DFT results

Within r2SCAN+rVV10, Ti5Al2C3 (R-3m) (-2% biaxial strain in the (11-20) plane) is found to have an average DOS within approximately ±0.2 eV of the Fermi level of 0.307 states/eV per atom.
Within DFT-PBEsol, SrNi3O4 (Cmmm) is found to have a polycrystalline longitudinal sound velocity of 4.995 km s⁻¹, a transverse elastic wave velocity in the polycrystal of 2.439 km s⁻¹ and an elastic Debye temperature θD of 349.2 K.